{"formula": "WNb4C2N3", "sg": "P-6m2", "case": "Hf_W, 1/4 substitution", "xc": "PET-MAD-S 1.6 (machine-learned potential)", "substitutional energy [eV]": -3.28}
{"formula": "titanium(II) sulfide", "sg": "P-6m2", "case": "Re_Ti, 1/18 substitution", "xc": "DFT-r2SCAN", "cell parameter a [Å]": 3.262, "c [Å]": 3.199, "mean dopant–neighbour distance over the 6 closest atoms [Å]": 2.479, "per-atom volume change ΔV/V0 [%]": -0.601}
{"formula": "Sn3MgO4", "case": "2D slab", "xc": "SCAN+rVV10", "E_vac − E_CBM [eV]": 2.74}
{"formula": "glaserite-type Rb1.5Na0.5RuO4", "case": "Cl_O (2-fold site), 1/24 substitution", "xc": "RS-DDH", "total magnetic moment per cell [Bohr magnetons]": 13, "maximum site-projected spin moment [Bohr magnetons]": 1.378}
{"formula": "zinc tin antimonide", "sg": "I-42d", "case": "vanadium-for-tin substitution, 10% V-doped", "xc": "PBEsol+DMFT", "largest lasting magnetic moment of any d shell in the paramagnetic regime [Bohr magnetons]": 3.125, "largest instantaneous d-shell magnetic moment [Bohr magnetons]": 3.405}
{"formula": "RuGaF6", "sg": "R-3", "case": "neutral F interstitial, 32-atom cell", "xc": "DFT-HSE06", "theoretical largest spacing between adjacent energy levels near the Fermi level [eV]": 2.018, "theoretical energy of the lowest unoccupied state relative to the highest occupied state [eV]": 2.018, "total magnetic moment per cell [Bohr magnetons]": 3, "maximum site-projected spin moment [Bohr magnetons]": 0.747}
{"formula": "Al2GaTe3", "sg": "C2/m", "case": "2D slab, thickness 1 layer", "xc": "r2SCAN+rVV10", "theoretical lowest direct band-gap energy E_dir [eV]": 1.992}
{"formula": "Ga3Cu4AuY2", "sg": "P-4m2", "case": "V_Cu^{×} (site 1 of 3), 30-atom supercell, elemental reference states", "xc": "DFT-r2SCAN", "E_f [eV]": 0.85}
{"formula": "ScY3La2Te6", "sg": "C2/m", "xc": "DFT-PBEsol", "compression modulus [GPa]": 66}
{"formula": "Ni8Co4Fe(110)", "sg": "C2/m", "case": "9.5 Å thick", "xc": "CHGNet 0.3.0 (machine-learned potential)", "E_surf [J/m^2]": 1.89}
{"formula": "Co3Ni", "sg": "Pmmn", "xc": "DFT-r2SCAN", "remark": "doubtful: it includes the strain energy of another functional's geometry", "enthalpy of formation [eV/atom]": -0.03}
{"formula": "Ba2SrIn2As4", "sg": "P-1", "case": "Ge substituting for As (3-fold site), 1 in 16", "xc": "DFT-r2SCAN", "cell parameter a [Å]": 4.396, "b lattice parameter [Å]": 7.861, "c [Å]": 8.654, "mean dopant–neighbour distance over the 3 closest atoms [Å]": 2.723, "per-atom volume change ΔV/V0 [%]": -0.412}
{"formula": "zircon dysprosium vanadate", "xc": "PBEsol+U", "magnetic moment [Bohr magnetons per atom]": 0.83}
{"formula": "Ni2Pt2Co3Fe3(110)", "sg": "P4mm", "case": "3.9 Å thick", "xc": "DFT-r2SCAN", "work function Φ [eV]": 4.97}
{"formula": "ordered Zr0.5Ti0.5Fe(110)", "sg": "P4/mmm", "case": "4.3 Å thick", "xc": "DFT-PBEsol", "magnetic moment [Bohr magnetons per atom]": 0.41}
{"formula": "ordered Zr0.5Ti0.5Se2", "sg": "P2/m", "case": "Bi_Se (next to 2 Ti and 1 Zr), 1/16 substitution", "xc": "HISS", "density of states within about 0.4 eV of the Fermi energy [states/eV per atom]": 0.200}
{"formula": "InCaO2Cl", "sg": "C2/m", "case": "V_Cl^{×}, 30-atom supercell, elemental reference states", "xc": "r2SCAN+rVV10", "E_f [eV]": 4.78}
{"formula": "HgCd2SeTe2", "sg": "Cm", "case": "Cd_Hg^{×}, 36 atoms/cell", "xc": "TASK", "theoretical largest spacing between adjacent energy levels near the Fermi level [eV]": 1.128, "theoretical energy of the lowest unoccupied state relative to the highest occupied state [eV]": 1.128}
{"formula": "Ag2KSbSe4(100)", "sg": "I-42m", "case": "7.0 Å thick", "xc": "DFT-HSE06", "remark": "doubtful: the cells may differ in a second way, such as a distortion that only some of them made, so their differences needn't come from the stated change", "theoretical band gap [eV]": 1.93}
{"formula": "iron(II) pyrophosphate", "sg": "C2/m", "xc": "HSE12s", "magnetic moment [Bohr magnetons per atom]": 0.73}
{"formula": "vanadium(V) oxyfluoride", "sg": "P2_1/c", "case": "2D slab, thickness of 2 layers", "xc": "rVV10", "cleavage energy Ecl [J/m^2]": 0.25}
{"formula": "CuAg3La4(110)", "sg": "P4/mmm", "case": "7.8 Å thick", "xc": "DFT (LDA)", "density of states within about 0.2 eV of the Fermi energy [states/eV per atom]": 1.210}
{"formula": "AlAgAu2(110)", "sg": "P4/mmm", "case": "6.6 Å thick", "xc": "r2SCAN+D3(BJ)", "work function Φ [eV]": 4.60}
{"formula": "ordered CaPb2Te0.5Se1.5S", "sg": "Pmm2", "xc": "DFT (LDA)", "electron effective mass m* [m₀]": 0.20}
{"formula": "ordered V2In0.5Al0.5C", "sg": "P-6m2", "case": "Al_V^{×} (site 2 of 2), 32-atom supercell, elemental reference states", "xc": "DFT-r2SCAN", "E_f [eV]": 1.37}
{"formula": "InPdSr(001)", "sg": "Pnma", "case": "8.5 Å thick", "xc": "DFT-r2SCAN", "⟨dNN⟩ [Å]": 2.882, "geometric slab thickness excluding atomic radii [Å]": 7.554, "minimum nearest-neighbour distance [Å]": 2.696}
{"formula": "rock-salt ZnO", "sg": "Fm-3m", "case": "neutral O vacancy, 32-atom cell, Zn-rich", "xc": "WC", "remark": "doubtful: it includes the strain energy of another functional's geometry", "E_f [eV]": 1.52}
{"formula": "FeKFCl2", "sg": "P4/mmm", "case": "S_F, 1/6 substitution", "xc": "r2SCAN+rVV10", "remark": "doubtful", "total magnetic moment per cell [Bohr magnetons]": 0.000, "maximum site-projected spin moment [Bohr magnetons]": 3.493}
{"formula": "Ir3Ru7", "sg": "P-6m2", "xc": "PET-MAD-S 1.6 (machine-learned potential)", "c44 [GPa]": 118.8, "ν (Hill average)": 0.263}
{"formula": "ruthenium monoboride", "case": "thin (11-20)-oriented layer, thickness of about 7 Å, with substitution of the outermost Ru by Co", "xc": "DFT-HSE06", "remark": "doubtful", "work function Φ [eV]": 4.00}
{"formula": "Zn4Ag3Pt(110)", "sg": "P4/mmm", "case": "6.1 Å thick", "xc": "DFT-PBEsol", "theoretical band gap [eV]": 0.00}
{"formula": "ordered Ba0.5Ca1.5Ge(110)", "sg": "Pmc2_1", "case": "13.0 Å thick", "xc": "optPBE-vdW", "remark": "doubtful: it includes the strain energy of another functional's geometry", "E_surf [J/m^2]": 0.69}